Simulation summary

formula	case	theory	remark	greatest recoil energy of any of the slab's Si atoms [eV]	greatest recoil energy of any of the slab's F atoms [eV]
clean Si(100)-p(2×2) asymmetric-dimer surface after addition of 13.5 F/nm²	one impact of a neutral 25 eV Xe atom, straight down the normal, aimed 0.72 Å off the F atom sitting 1.0 Å above the top and 1.81 Å off the Si atom sitting 0.2 Å below the top, slab at 0 K	r2SCAN molecular dynamics	the total energy wasn't well conserved; one trajectory, not a mean	2.45	6.93